First-principles data

According to DFT-PBEsol, a neutral Ga-on-Rh antisite (6-fold site) in Rh5GaS8 (F222) (28-atom cell, from the pure elements) has a defect formation energy of -0.47 eV.
At the DFT-PBEsol level, neutral aluminum on the lanthanum site in La3RhAl3Ge2 (P31m) (simulation box of 27 atoms) shows an average DOS within approximately ±0.4 eV of the Fermi level of 0.445 states/eV per atom.
According to HSEsol, Zn substituting for Ni in Ni4CuIn (F-43m) (1 in 16) (remark: not the ground state; doubtful) has an average DOS within approximately ±0.4 eV of the Fermi level of 0.571 states/eV per atom.
At the DFT-r2SCAN level, a neutral Th vacancy in ThIrSi3 (I4mm) (25-atom cell, from the pure elements) shows a defect formation energy of 3.70 eV.
At the SCAN+rVV10 level, the (010) Ag2TlAsS4 surface (I222) (film thickness 6.8 Å) shows a calculated electronic band gap of 1.64 eV.
At the DFT-r2SCAN level, Cs2Rb2HgBi2 (R-3m) shows an atomic volume of 55.3 Å^3/atom.
According to DFT (LDA), Sr2Zr3O8 (C2/m) has a calculated largest spacing between adjacent energy levels near the Fermi level of 3.828 eV and a calculated HOMO-LUMO gap of 3.828 eV.
At the vdW-DF-cx level, strontium at the calcium position (14-fold site) in Ca5As3 (P63/mcm) (1/20 substitution) (remark: doubtful: it includes the strain energy of another functional's geometry) shows a substitution energy of 0.11 eV.
According to DFT-HSE06, the (010) Ni7In3 surface (C2/m) (film thickness 7.6 Å) has a calculated electronic band gap of 0.00 eV.
According to HISS, the (110) Cs2RbFeF6 surface (Fm-3m) (film thickness 13.0 Å) has a net magnetic moment μ of 0.50 μB/atom.
At the vdW-DF-cx level, the (110) Au4Sn2Bi3 surface (C2/m) (film thickness 7.9 Å) shows a WF of 4.42 eV.
At the DFT-PBEsol level, a neutral Te-on-Zn antisite (site 5 of 8) in Zn8S5Se2Te (P3m1) (48-atom cell, from the pure elements) shows a defect formation energy of 3.48 eV.
At the DFT-HSE06 level, the (100) Ca4FeO5 surface (I4/m) (film thickness 11.0 Å) shows an IP of 3.00 eV.
According to DFT-r2SCAN, ordered Al1.5Ga0.5TiO5 (Cm) has a calculated electronic band gap of 3.49 eV.
At the DFT-r2SCAN level, the (110) Zr2AuB2 surface (Cmmm) (film thickness 6.1 Å) shows a ⟨dNN⟩ of 2.112 Å, a separation of the film's two opposite outermost atomic planes of 5.214 Å and a minimum distance between any two atoms of 1.671 Å.
According to DFT-HSE06, the (010) Cd2HgS2Se surface (Imm2) (film thickness 6.3 Å) has a ⟨dNN⟩ of 2.519 Å, a separation of the film's two opposite outermost atomic planes of 4.649 Å and a minimum distance between any two atoms of 2.468 Å.
At the MS-B86bl level, a neutral tungsten monovacancy (site 2 of 2) in NbW3Si8 (P4/mmm) (simulation box of 48 atoms) shows an average DOS within approximately ±0.4 eV of the Fermi level of 0.226 states/eV per atom.
According to optB86b-vdW, La2NTe (P4/nmm) has an average DOS within approximately ±0.2 eV of the Fermi level of 0.498 states/eV per atom.
According to MACE-MPA-0 (machine-learned potential), Ti4C3O (R-3m) has an atomic volume of 10.1 Å^3/atom.
According to DFT (LDA), the (110) ScRhCuAl surface (F-43m) (film thickness 6.5 Å) (remark: doubtful: it includes the strain energy of another functional's geometry) has an E_surf of 1.64 J/m^2.
According to rMS-RPBEl, MgLaCuZn (F-43m) has an average DOS within approximately ±0.4 eV of the Fermi level of 0.544 states/eV per atom.
According to rVV10, a sheet of Mo2STe3 (C2/m) (3 layers) has an energy of cleavage of 0.47 J/m^2.
At the DFT-PBEsol level, a neutral tellurium monovacancy in CuTe2Se2 (P-1) (simulation box of 30 atoms) shows an average DOS within approximately ±0.4 eV of the Fermi level of 0.419 states/eV per atom.
According to r2SCAN+rVV10, Re substituting for Mn in Cu4MnTe4 (I-42m) (1 in 4) (remark: doubtful: it includes the strain energy of another functional's geometry) has a substitution energy of 2.37 eV.